Simulation summary

r²SCAN ΔSCF gives the V_Cd-H_i complex in zinc-blende CdTe (charge -1, atom: Te with 3 Cd at 2.78 to 2.79 Å, 2.6 Å from the defect) (remark: such values missed their lab check, which had only other elements) an EB(Te 3d) − EB(Te 3d, perfect crystal) of -0.70 eV, an initial-state component of the tellurium 3d XPS chemical shift, referenced to the defect-free host of -0.72 eV and a final-state contribution to the Te 3d core-level shift relative to the perfect crystal of 0.02 eV.